First-principles data

Compound & Case & Functional & Remark & Energy of the molecule beside the bond before it reacts (relative to the free gas and the empty glass) [eV] \\
\hline
hydrogenated a-Si containing 10 atomic percent hydrogen (represented by H12Si108) & reaction Si-H + H2O → Si-OH + H2 of one molecule with one Si-H bond, at one 1.5 Å bond picked for a low product, with the attacked Si bonded to 1 H and 3 Si, and the leaving H to 1 Si & r2SCAN+rVV10 & not checked against measurements; a learned potential made the glass; some cells of the glass have a lower form & -0.18 \\
amorphous organosilicate dielectric (SiCOH) averaging 0.67 methyl groups per silicon atom (simulated as Si27C18O45H54) & reaction Si-CH3 + NH3 → Si-NH2 + CH4 of one molecule with one Si-CH3 bond, one representative site, d(Si–C) = 1.84 Å, attacked Si bound to 3 O + 1 C, leaving C to 3 H + 1 Si, ∠Si–C–X = 109°, 110°, 113° & r2SCAN+rVV10 & not checked against measurements; the glass is a bond-switching model & -0.30 \\
amorphous CaMgSi2O6 & reaction Mg-O + H2O → Mg-OH + H-O of one molecule with one Mg-O bond, at one 1.97 Å bond picked as typical, with the attacked Mg bonded to 6 O, and the leaving O to 1 Si, 1 Mg and 1 Ca at angles of 101° and 129° to the bond & rev-vdW-DF2 on r2SCAN+rVV10 geometries & not checked against measurements; a learned potential made the glass; other bonds change too; the search is unsure in glasses with a metal & -0.85 \\
non-crystalline SiOCN with 11 atom % H (represented by Si40O40N18C10H14) & reaction Si-O + H2O → Si-OH + H-O of one molecule with one Si-O bond, one site picked for a low-lying TS, d(Si–O) = 1.65 Å, ∠Si–O–Si = 134°, attacked Si bound to 2 O + 2 N, leaving O to 2 Si & rev-vdW-DF2 on r2SCAN+rVV10 geometries & not checked against measurements; the glass is a bond-switching model & -0.61 \\
silicon-rich a-SiN:H ([H] = 13 at.%, cell composition Si52N56H16) & reaction Si-N + HF → Si-F + H-N of one molecule with one Si-N bond, one 1.78 Å Si–N linkage selected for low TS energy, attack at the Si center bearing 3 N and 1 Si, leaving N bridging 3 Si at 103° and 113° to the linkage & rev-vdW-DF2 on r2SCAN+rVV10 geometries & not checked against measurements; the glass is a bond-switching model & -0.49 \\
Si2N2O in non-crystalline form & reaction Si-O + HF → Si-F + H-O of one molecule with one Si-O bond, site selected as typical, Si–O distance 1.64 Å, first shell of 1 O and 3 N for the attacked Si and 2 Si for the leaving O, Si–O–Si = 114° & PBE0-D3(BJ) on r2SCAN+rVV10 geometries & not checked against measurements; a learned potential made the glass & -0.02 \\
Si4O5N2 in non-crystalline form & reaction Si-N + H2O → Si-OH + H-N of one molecule with one Si-N bond, one reaction site chosen for its low-lying saddle point, scissile bond 1.75 Å, target Si with a first shell of 2 O and 2 N, leaving N shared by 3 Si at 115° and 129° to the scissile bond & r2SCAN+rVV10 & not checked against measurements; a learned potential made the glass & -0.63 \\
organosilicate glass (SiCOH) with 25% of its bridges as Si-CH2-Si (Si32C16O48H32 model) & reaction Si-O + HF → Si-F + H-O of one molecule with one Si-O bond, one site picked for a low-lying TS, d(Si–O) = 1.63 Å, ∠Si–O–Si = 138°, attacked Si bound to 3 O + 1 C, leaving O to 2 Si & PBE0-D3(BJ) on r2SCAN+rVV10 geometries & not checked against measurements; the glass is a bond-switching model & -0.44 \\
phosphosilicate glass with one P to eight Si (modelled as Si32P4O74) & reaction P=O + H2O → P(OH)-OH of one molecule with one P=O bond, at one 1.45 Å bond picked as typical, with the attacked P bonded to O at 1.45, O at 1.55, O at 1.55 and O at 1.59 Å, and the double bond's O to 1 P & PBE0-D3(BJ) on r2SCAN+rVV10 geometries & not checked against measurements; the glass is a bond-switching model & -0.47 \\
non-crystalline SiCN hydrogenated to 39 at.% H (cell formula Si36N22C28H54) & reaction Si-H + HF → Si-F + H2 of one molecule with one Si-H bond, reaction at Si having 1 Si–H, 1 Si–N and 2 Si–C bonds, cleaving a representative 1.5 Å bond to H that is coordinated to 1 Si & rev-vdW-DF2 on r2SCAN+rVV10 geometries & not checked against measurements; the glass is a bond-switching model & -0.32 \\
AlN in non-crystalline form & reaction Al-N + H2 → Al-H + H-N of one molecule with one Al-N bond, breaking one 1.79 Å bond picked to give a low-energy product, where the target Al has 4 bonds to N and the outgoing N has 3 to Al, the breaking one meeting the others at 107° and 136° & rev-vdW-DF2 on r2SCAN+rVV10 geometries & not checked against measurements; a learned potential made the glass; the search is unsure in glasses with a metal & 1.23 \\
non-crystalline SiCN hydrogenated to 21 at.% H (cell formula Si46N32C26H28) & reaction Si-C + H2O → Si-OH + H-C of one molecule with one Si-C bond, one representative site, d(Si–C) = 1.9 Å, attacked Si bound to 2 N + 2 C, leaving C to 2 H + 2 Si, ∠Si–C–X = 107°, 110°, 112° & r2SCAN+rVV10 & not checked against measurements; the glass is a bond-switching model; other bonds change too; this glass's gap and easiest reactions may be those of defects & 0.85 \\
silicon oxycarbide (amorphous, 9 at% C, 0 at% H, model formula Si42C10O64) & reaction Si-O + HF → Si-F + H-O of one molecule with one Si-O bond, local geometry of one site selected for a low transition state: Si–O 1.67 Å, Si–O–Si 133°, 4 O nearest neighbours at the attacked Si, 2 Si at the leaving O & PBE0-D3(BJ) on r2SCAN+rVV10 geometries & not checked against measurements; the glass is a bond-switching model & -0.50 \\
a-SiC:H (42 at.% H, Si40C44H60) & reaction Si-CH3 + NH3 → Si-NH2 + CH4 of one molecule with one Si-CH3 bond, one representative site: d(Si–C) = 1.89 Å, attacked Si neighbors 4 C, leaving C neighbors 3 H + 1 Si, ∠Si–C–X = 111°, 111°, 112° from this bond & r2SCAN+rVV10 & not checked against measurements; the glass is a bond-switching model & 0.43 \\
amorphous SiO2 with one OH group to six Si (modelled as Si36O75H6) & reaction Si-O + NH3 → Si-NH2 + H-O of one molecule with one Si-O bond, at one 1.64 Å bond picked for a low transition state, with the attacked Si bonded to 4 O, and the leaving O to 2 Si at an angle of 120° to the bond & r2SCAN on r2SCAN+rVV10 geometries & not checked against measurements; the glass is a bond-switching model & -0.36 \\
hydrogenated amorphous silicon nitride (a-SiN:H, 20 at.% H, Si44N62H26 supercell) & reaction Si-H + HBr → Si-Br + H2 of one molecule with one Si-H bond, H bound to 1 Si is displaced from Si with 1 H and 3 N ligands, at a single representative 1.47 Å bond & rev-vdW-DF2 on r2SCAN+rVV10 geometries & not checked against measurements; the glass is a bond-switching model & 0.57 \\
borophosphosilicate glass with three B and two P to 14 Si (modelled as Si28B6P4O75) & reaction P-O + H2 → P-H + H-O of one molecule with one P-O bond, at one 1.57 Å bond picked as typical, with the attacked P bonded to 4 O, and the leaving O to 1 P and 1 Si at an angle of 128° to the bond & r2SCAN on r2SCAN+rVV10 geometries & not checked against measurements; the glass is a bond-switching model & -0.01 \\
low-density a-SiO2 & reaction Si-O + H2O → Si-OH + H-O of one molecule with one Si-O bond, site selected as typical, Si–O distance 1.63 Å, first shell of 4 O for the attacked Si and 2 Si for the leaving O, Si–O–Si = 136° & r2SCAN on r2SCAN+rVV10 geometries & not checked against measurements; the glass is a bond-switching model & 0.05 \\
amorphous Y2Si2O7 & reaction Si-O + H2O → Si-OH + H-O of one molecule with one Si-O bond, at one 1.57 Å bond picked for a low transition state, with the attacked Si bonded to 4 O, and the leaving O to 1 Si and 1 Y at an angle of 139° to the bond & r2SCAN+rVV10 & not checked against measurements; a learned potential made the glass; other bonds change too; the search is unsure in glasses with a metal; includes a lasting rearrangement of the glass & -1.13 \\
amorphous SiOₓ with x = 1.75 (modelled as Si40O70) & reaction Si-O + HF → Si-F + H-O of one molecule with one Si-O bond, at one 1.63 Å bond picked for a low transition state, with the attacked Si bonded to 4 O, and the leaving O to 2 Si at an angle of 119° to the bond & r2SCAN on r2SCAN+rVV10 geometries & not checked against measurements; the glass is a bond-switching model & -0.23 \\
GeO2 in non-crystalline form & reaction Ge-O + HF → Ge-F + H-O of one molecule with one Ge-O bond, at one 1.76 Å bond picked as typical, with the attacked Ge bonded to O at 1.74, O at 1.76, O at 1.76 and O at 1.77 Å, and the leaving O to 2 Ge at an angle of 126° to the bond & PBE0-D3(BJ) on r2SCAN+rVV10 geometries & not checked against measurements; a learned potential made the glass & -0.32 \\
MgAl2O4 in non-crystalline form & reaction Al-O + H2O → Al-OH + H-O of one molecule with one Al-O bond, attack on Al with 5 O ligands, at one bond of length 1.84 Å selected for a low TS, leaving O attached to 2 Al and 1 Mg at 94° and 141° relative to the bond & r2SCAN on r2SCAN+rVV10 geometries & not checked against measurements; a learned potential made the glass; other bonds change too; the search is unsure in glasses with a metal & -0.44 \\
Si30C10O55H30 model of organosilicate glass (SiCOH) with a methyl-to-silicon ratio of 1:3 & reaction Si-CH3 + H2 → Si-H + CH4 of one molecule with one Si-CH3 bond, one representative site, d(Si–C) = 1.83 Å, attacked Si bound to 3 O + 1 C, leaving C to 3 H + 1 Si, ∠Si–C–X = 109°, 111°, 113° & PBE0-D3(BJ) on r2SCAN+rVV10 geometries & not checked against measurements; the glass is a bond-switching model & -0.10 \\
La2Si2O7 in non-crystalline form & reaction Si-O + H2O → Si-OH + H-O of one molecule with one Si-O bond, one bond selected for low product energy, r = 1.62 Å, CN(attacked Si) = 4 O, CN(leaving O) = 1 Si + 2 La, angles to the bond at the leaving atom 100° and 145° & r2SCAN on r2SCAN+rVV10 geometries & not checked against measurements; a learned potential made the glass; other bonds change too; the search is unsure in glasses with a metal & -0.34 \\